compound	symmetry	system	theory	remark	result
CH$_{2}$C(O)CHC(CH)O* dissociation to CH$_{2}$C(O)CHC(C)O* + H* at the (321) surface of molybdenum	-	-	harmonic transition-state theory on r2SCAN+rVV10//rev-vdW-DF2	the same calculation in rev-vdW-DF2 missed its lab check on barriers	log₁₀ of the forward rate constant k$_{f}$ (s⁻¹) at 200 °C 10.8; log₁₀ of the forward rate constant k$_{f}$ (s⁻¹) at 300 °C 11.2; log₁₀ of the forward rate constant k$_{f}$ (s⁻¹) at 400 °C 11.5; 300 °C reverse rate constant per site at unit coverages, log10(k/s⁻¹) 4.4
amorphous Al$_{2}$O$_{3}$ film surface carrying 7.2 fluorine atoms per nm²	-	reaction Al* + 3 F* + 2 Hhfac(g) → Al vacancy + AlF(hfac)2(g) + 2 HF(g) at a top Al atom (originally bonded to 2 O and 2 F), periodic surface cell, 1.11 nm² in area	r2SCAN+rVV10	this method missed its lab check on which materials etch; one patch of a glass that a learned potential made; the surface is metastable, as it has a lower form	energy of the overall reaction per atom removed 2.25 eV
clean bixbyite In$_{2}$O$_{3}$(111) surface	-	C atom (in C2H5S; bonded to 3 H and C) of reacted EtSH (split into C2H5S (on In) and H (on O)), adsorbate coverage of 0.56 per nm²	HSE06 ΔSCF on r2SCAN+rVV10 geometries	its lab check passed, but had no case like this; other products may be lower	binding energy E$_{b}$ of the carbon 1s level with respect to the vacuum level of the surface without adsorbates (calibrated to one measured line) 290.10 eV
NiAl(110) (clean surface)	-	surface Al atom (bonded to 6 Ni and 4 Al, and to Cl of the adsorbate; 0.1 Å above the adsorbate-free surface's top heavy atom) beside intact adsorbed MoOCl4, adsorbate coverage of 1.08 per nm²	RPBE ΔSCF on r2SCAN+rVV10 geometries	its lab check passed, but had no case like this; may be in another magnetic state; at best metastable, as a reacted form is lower	Al 2p3/2 BE shift from the substrate signal 0.37 eV
two-atom system of uncharged Ru and Lu in free space	-	lowest state found, referenced to the free atoms	scalar-relativistic LDA	not checked against measurements	two-body interaction energy at 0.8 Å separation 590.7 eV; two-body interaction energy at 0.9 Å separation 343.0 eV; two-body interaction energy at 1 Å separation 200.6 eV; two-body interaction energy at 1.1 Å separation 117.9 eV; two-body interaction energy at 1.2 Å separation 68.56 eV; two-body interaction energy at 1.3 Å separation 38.56 eV
CHNH$_{2}$_ad → CNH$_{2}$_ad + H_ad on RhSi(011) (MnP-type, Si-terminated, axes b < a < c)	-	-	RPBE//rev-vdW-DF2	-	reaction barrier measured from the adsorbed reactant 1.55 eV
a-InGaZnO (In:Ga:Zn = 5:1:3)	-	O atom (neighbours In at 2.00 Å (which has 5 O), In at 2.04 Å (5 O), In at 2.09 Å (6 O); 2.96 Å from the defect) at an O vacancy (charge +1; the missing O was bonded to 3 In and 1 Zn; nearest metals Zn at 1.8 Å, In at 2.2 Å, In at 2.3 Å, In at 2.5 Å and In at 3.6 Å)	r2SCAN	a learned potential made the glass; it may ionize in a larger cell; this form is never the stable one in HSE06	s-projected atomic spin population (PAW sphere) 0.004 electrons; α minus β p-electron population in the atom's PAW sphere 0.042 electrons
appearance of O⁺ from gaseous SeO$_{2}$F under electron impact (co-products: SeOF + 2 e⁻)	-	-	B2GP-PLYP-D3(BJ)//ωB97X-D3(BJ)	not checked against measurements	0 K thermochemical limit for the reaction 16.04 eV
gaseous ZnEt(OSiH3)⁺	-	doublet, cation of: ethyl(siloxo)zinc	ωB97X-D3(BJ)	-	Hirshfeld atomic charge of Zn 0.79 e; ethyl ligand charge (Hirshfeld) 0.44 e; Hirshfeld charge on the siloxo ligand -0.22 e; unpaired spin population on zinc from Hirshfeld analysis 0.19; net Hirshfeld spin population (α − β) on CH2CH3 0.74; Hirshfeld spin population on the siloxo ligand 0.06
LiPdIn$_{2}$	Fm$\bar{3}$m	-	PBEsol	not checked against measurements	S$_{F}$, summed over both spins 25.3 Å⁻²; mean Fermi velocity v$_{F}$ 11.6 ×10⁵ m/s; DOS at E$_{F}$ 0.282 states/(eV atom)
amorphous SiO$_{2}$ surface carrying 4.1 × 10¹⁴ OH/cm²	-	band of the Si-O stretch of OH bonded to Si (mixed with the motion of the slab's own bonds; the lower in wavenumber of 2 such; 2 modes per cell) at the reacting site before the step O-H* + O-HfCl3* → (O)2HfCl2* + HCl (earlier: HfCl4 binds at O-H and loses Cl as HCl), computational cell 1.5 nm² in area	r2SCAN+rVV10	one small patch, and a learned potential made the glass	avg. bond length (stretching bonds) 1.610 angstrom; Cartesian force constant of the bonded pair projected onto the bond axis 29.6 eV/Å²; portion of the band attributable to the stated motion 64 %
Ta(NtBu)(NEt2)3 adsorbed on hydroxylated anatase TiO2(001), with 4.7 terminal OH per nm²	-	non-dissociative adsorption, θ = 0.39 nm⁻²	r2SCAN+rVV10	not checked against measurements; the real surface's reconstruction is left out; at best metastable, as a reacted form is lower in r2SCAN+rVV10	energy of adsorption, negative when adsorption is favorable -1.41 eV
gas-phase dissociative electron attachment e⁻ + Cu(acac)(NCMe) → Cu(acac)⁻ + MeCN	-	NCMe: acetonitrile, acac: acetylacetonato	PBE0-D3(BJ)//ωB97X-D3(BJ)	not checked against measurements	0 K thermochemical limit for the reaction 0.82 eV
Zn-Si co-doped wurtzite AlN with 8.33% Zn and 8.33% Si on the cation sites	-	(0001) monodomain film, in-plane biaxial strain +3%, a single quasi-random Al$_{40}$Zn$_{4}$Si$_{4}$N$_{48}$ configuration	LDA	the same calculation in r2SCAN+rVV10 missed its lab check	piezoelectric strain coefficient d$_{33}$,f of a clamped thin film, normal to the film plane 8.01 pm/V
gaseous CCl4	-	name: carbon tetrachloride	ωB97X-D3(BJ)	-	central atom–ligand distance d(C–Cl) 1.760 angstrom; narrowest Cl–C–Cl angle 109 deg; widest Cl–C–Cl angle 110 deg
m-HfO$_{2}$(010) between two W(110) contacts (5.6 extra O/nm²)	-	W atom (bonded to 14 W at 2.69 to 3.18 Å; 4.4 Å into the electrode from the electrode's outer plane) in a stack	PBEsol ΔSCF on r2SCAN geometries	atoms' shifts narrowly missed their lab check; one small model of the interface	XPS binding energy of W 4f7/2 with respect to the Fermi level, calibrated to a single experimental line 31.14 eV; W 4f CLS vs. mean BE inside the electrode 0.00 eV; W 4f core-level shift in the initial-state approximation, referenced to the mean line inside the electrode 0.00 eV; final-state (screening) contribution to the W 4f binding-energy shift, referenced to the electrode-interior average 0.00 eV
(111) surface of TiN with a full oxygen overlayer where the next nitrogen layer would lie and hydrogen on every third oxygen atom	-	Cl atom (bonded to Ti of the surface; accepting an H bond from O; one of 2 alike) of reacted Cl2 (split into 2 × Cl (on Ti)), adsorbate coverage of 1.08 per nm²	r2SCAN on r2SCAN+rVV10 geometries	an idealized termination; other products may be lower	ground-state QTAIM charge of Cl -0.61 e; atoms-in-molecules (AIM) charge on Cl with the core vacancy present and its charge counted 0.03 e; Bader electrons gained by the adsorbate upon core-hole creation (overestimates the charge transfer) 0.43; max–min spread in initial-state Cl 2p3/2 chemical shifts among like atoms 0.20 eV
PH$_{2}$* dissociation to PH* + H* at the (0001) surface of ruthenium	-	-	harmonic transition-state theory on optB88-vdW//rev-vdW-DF2	the same calculation in rev-vdW-DF2 missed its lab check on barriers; the saddle is mainly another motion than the bond's breaking	log₁₀ of the forward rate constant k$_{f}$ (s⁻¹) at 200 °C 10.1; log₁₀ of the forward rate constant k$_{f}$ (s⁻¹) at 300 °C 10.5; log₁₀ of the forward rate constant k$_{f}$ (s⁻¹) at 400 °C 10.8; 300 °C reverse rate constant per site at unit coverages, log10(k/s⁻¹) 5.2
TiSi$_{2}$	Cmcm	isolated 0.46 nm thick (110) slab, 8 atomic planes, both surfaces truncated at the Si plane 0.40 Å above the next Si plane	r2SCAN	not checked against measurements	E − E$_{bulk}$ per atom (0 K, μ of excess atoms set to that of diamond-cubic Si) 0.714 eV per atom; excess energy normalized by nominal surface area (T = 0 K, extra atoms referred to diamond-phase Si) 1.84 J/m^2
a-InGaZnO (In:Ga:Zn = 1:2:1)	-	In atom (bonded to 5 O; 3.07 Å from the defect) at interstitial H (charge +1; as a hydroxyl; nearest metals Ga at 2.4 Å, Ga at 2.4 Å, Zn at 2.4 Å, Ga at 2.7 Å and Zn at 2.9 Å)	HSE06 on r2SCAN geometries	such values missed their lab check, which had only other elements; a learned potential made the glass	¹¹⁵In nuclear quadrupole coupling constant (C_Q) -261 MHz
m-HfO$_{2}$	-	C-for-O substitution, O site with 3 Hf ligands, mean bond length 2.08 Å, net spin moment 0 μB when the charge is +4 and 1 μB when it is +3, metastable geometry at charge +4	r2SCAN	it has rearranged away from the named sites; such energies were too low in their lab check	vertical optical emission energy, conduction band to defect, charge +4 before capture 1.74 eV; vertical electron photoionization energy of the defect in charge state +3 4.25 eV
amorphous-phase Si$_{4}$O$_{5}$N$_{2}$	-	reaction Si-N + NH3 → Si-NH2 + H-N of one molecule with one Si-N bond, one typical bond, r = 1.71 Å, θ(Si–N–Si) = 113°/129° to it, nearest neighbors of attacked Si: 4 N, of leaving N: 3 Si	r2SCAN on r2SCAN+rVV10 geometries	not checked against measurements; a learned potential made the glass; other bonds change too	reactant complex energy with respect to the isolated molecule and the empty glass 1.14 eV
gaseous Fe(CO)4⁺	-	doublet, cation of: tetracarbonyliron	PBE0-D3(BJ)//ωB97X-D3(BJ)	a ground state's spin is unsure	electronic energy of the quartet relative to the doublet 0.14 eV
C$_{2}$H$_{6}$ adsorbed on the clean p(2×2) Si$_{0.5}$Ge$_{0.5}$(100) surface with buckled dimers	-	non-dissociative adsorption, θ = 0.82 nm⁻²	HSE06-D3//r2SCAN+rVV10	the same calculation in r2SCAN+rVV10 missed its lab check; one random arrangement of the alloy	energy of adsorption, negative when adsorption is favorable -0.36 eV